Within r2SCAN, CsFe₂Se₃ [Cmcm] (remark: not the ground state) is found to have a magnetic moment of 1.1 μB/atom. Within rSCAN, CoFePt₂ [Cmmm] is found to have a magnetic moment of 1.5 μB/atom. B₂FeMo [Pmc2₁] (with the lattice vectors of CrFeB₂) was studied in PBEsol, where its magnetic moment equals 0.3 μB/atom. Fe₂O₁₄P₄Sr [P-1] (ferromagnetically ordered) was studied in PBEsol0, where its magnetic moment equals 0.5 μB/atom. As₂CoLi₂Mn [P-4m2] ((001) biaxial strain, ε = +1.2%) was studied in PBEsol (remark: doubtful), where its magnetic moment equals 0.2 μB/atom. Within r2SCAN, La3YMn2O8 [P4mm] is found to have a magnetic moment of 0.0 μB/atom. FeNi₂Pt [Pmma] (ε_[100] = -2.4%, uniaxial) was studied in RPBE, where its magnetic moment equals 1.2 μB/atom. CoCrGe₂ [P2₁] was studied in PW91, where its magnetic moment equals 0.2 μB/atom.